Calculated properties

hydroxyl-terminated bixbyite In$_{2}$O$_{3}$(111) with 3.4 bridging OH groups per square nanometer, surface In atom (bonded to 6 O; 1.2 Å below the surface's top heavy atom; one of 10 alike) by r2SCAN ΔSCF on r2SCAN+rVV10 geometries (remark: its calibration, in a metal, may not carry over) -> core-level In 3d5/2 binding energy (from the vacuum level, calibrated to one measured line) 448.66 eV
monoclinic HfO2(010) between Pt(111) electrodes, Hf atom (bonded to 7 O at 2.06 to 2.29 Å; 5.1 Å into the monoclinic HfO2(010) from the electrode's outer plane) in a stack by PBEsol ΔSCF on r2SCAN geometries (remark: atoms' shifts narrowly missed their lab check; one small model of the interface; the oxide's binding energies are probably too high) -> difference of the Hf 4f binding energy from that of gaseous HfF4 (the solid's counted from the Fermi level, and the gas's from the vacuum level) -8.59 eV
Ta_i in amorphous TaC, starting positions at the largest voids, after relaxation, mean over sites by DFT (r2SCAN) (remark: a learned potential made the glass) -> Bader charge of Ta (at rest) 1.41 e, Bader volume of Ta (at rest) 13.3 Å³, magnetic moment of Ta (at rest) 0.0 μB, distance from Ta to its nearest atom (at rest) 2.15 Å
4H-SiC (P63mc), vacancy of Si, 4H polytype, charge -2, spin 1, on the quasi-cubic site of Si, about Cs symmetry, nucleus: Si with 4 C at 1.82 to 1.91 Å, 3.68 Å from the atom with the most spin, mean of 4 alike by r2SCAN on HSE06 geometries (remark: not fully relaxed) -> net spin on the atom (in its Voronoi cell) 0.004 electrons